Calculated properties

When the band of the Si-O stretch of OH bonded to Si (mixed with the motion of the slab's own bonds; the lower in wavenumber of 2 such; 4 modes per cell) at the reacting site before the step O-H* + SiMe2(NMe2)2 → O-SiMe(NMe2)2* + CH4 on amorphous SiO2 with 4.1 OH per nm² (1.5 nm² cell) is calculated with r2SCAN+rVV10 (remark: such values missed their lab check in r2SCAN+rVV10; one small patch, and a learned potential made the glass), the intensity-weighted average harmonic wavenumber is 964 cm-1 and the vibrational wavenumber in the harmonic approximation with hydrogen exchanged for deuterium is 918 cm-1.
When the band of the bend of CH bonded to two C and Ru (mixed with the twist of CH2 bonded to two C; C-C stretch of CH bonded to two C and Ru; the 3rd highest in wavenumber of 6 such; 5 modes per cell) at the reacting site after the step Ru(EtCp)2 → C14H17Ru* + H* (Ru(EtCp)2 dissociates at a C-H bond of an ethyl's CH3) on Ir(111), with a quarter layer of O in fcc hollows (2×2) (1.0 nm² cell) is calculated with r2SCAN+rVV10 (remark: such values missed their lab check in r2SCAN+rVV10; the product may have lower forms), the intensity-weighted average harmonic wavenumber is 1246 cm-1 and the vibrational wavenumber in the harmonic approximation with hydrogen exchanged for deuterium is 984 cm-1.
When Ga-site In complexed with Ga-site Li (In_Ga–Li_Ga) in GaN (charge -2, Cs symmetry, local vibrational mode: the highest of 9, mostly of atoms other than the defect's Li) is calculated with RPBE at r2SCAN's lattice (remark: may lie within the host's longitudinal optical band), the harmonic vibrational frequency is 749 cm-1.
When the band of the bend of OH bonded to two Hf (the higher in wavenumber of 2 such; 2 modes per cell) at the reacting site before the step O-H* + Si2Cl6 → O-Si(SiCl3)Cl2* + HCl (SiCl3 = trichlorosilyl) on hydroxylated monoclinic HfO2(-111), with 2.3 terminal OH and 2.3 bridging OH per nm² (1.3 nm² cell) is calculated with PBEsol (remark: such values missed their lab check in r2SCAN+rVV10), the intensity-weighted average harmonic wavenumber is 1139 cm-1.
We ran r2SCAN+rVV10 on a gain peak (mostly the umbrella of CH3 bonded to C) in the infrared difference spectrum (after less before, reacting groups only, field normal to the surface, 20 cm-1 line width) of the step N-H* + Si(nPr)(OMe)3 → N-Si(nPr)(OMe)2* + MeOH on β-phase Si₃N₄ (0001) surface with areal densities of 6.0 NH₂/nm² and 6.0 NH/nm² (1.5 nm² supercell) (remark: such values missed their lab check in r2SCAN+rVV10; the product may have lower forms) and found that its harmonic frequency is 1387 cm-1.
When the band of the bend of SiH bonded to two Si and Sn (the lower in wavenumber of 2 such; one mode per cell) at the reacting site before the step H* + H* → H2(g) (at neighbouring atoms of two dimers in one row (Si-H and Sn-H)) on H-covered Si(001)-2×1 (2.4 nm² cell) is calculated with PBEsol, the harmonic frequency is 547 cm-1.
We ran rev-vdW-DF2 on the band of the O-H stretch of weakly hydrogen-bonded OH bonded to two Al (one mode per cell) at the reacting site after the step O-H* + SiPh(OMe)3 → O-SiPh(OMe)2* + MeOH on hydroxylated α-Al₂O₃(0001) (15.3 bridging OH/nm²) (1.4 nm² supercell) (remark: such values missed their lab check in r2SCAN+rVV10; the product may have lower forms) and found that its harmonic frequency is 3658 cm-1.
We ran PBEsol on the band of the antisymmetric Mo-B stretch of B bonded to four Mo (mixed with the antisymmetric stretch of H bonded to B and Mo; one mode per cell) at the reacting site after the step BH3 → BH2* + H* on pristine Mo(110) slab (1.1 nm² supercell) (remark: such values missed their lab check in r2SCAN+rVV10; the product may have lower forms) and found that its harmonic frequency is 432 cm-1.
We ran PBEsol on the band of the Al-O stretch of O bonded to Al, In and Zn (mixed with the skeletal bend at Al bonded to Cl and three O; Zn-O stretch of O bonded to Al, In and Zn; the lower in wavenumber of 2 such; one mode per cell) at the reacting site after the step O-H* + O-AlCl2* → (O)2AlCl* + HCl (earlier: AlCl3 monomer binds at O-H and loses Cl as HCl) on amorphous InGaZnO4 with 6.9 OH per nm² (1.2 nm² cell) (remark: such values missed their lab check in r2SCAN+rVV10; one small patch, and a learned potential made the glass; other bonds also changed, which the equation doesn't show; the product may have lower forms) and found that its harmonic frequency is 585 cm-1.